Computed values

PBE0-D3(BJ) gives gaseous cyclo[C(C(CH2)(CH3))CHCHC(CH3)CHCH] a shortest C-H distance of 1.080 Å, a longest C-H distance of 1.09 Å, a shortest C-C distance of 1.330 Å and a longest C-C distance of 1.50 Å.
ωB97X-D3(BJ) predicts that gaseous nOctSH⁻ (doublet, in loosely held pieces, anion of: 1-octanethiol) (remark: the ion is at best metastable) has a shortest C-H distance of 1.096 Å, a shortest C-C distance of 1.491 Å and a shortest S-H distance of 1.345 Å.
PBE0-D3(BJ) gives gaseous CH3N(CH3)CCH a shortest C-H distance of 1.060 Å, a longest C-H distance of 1.10 Å, a C-C distance of 1.20 Å, a shortest C-N distance of 1.340 Å and a longest C-N distance of 1.45 Å.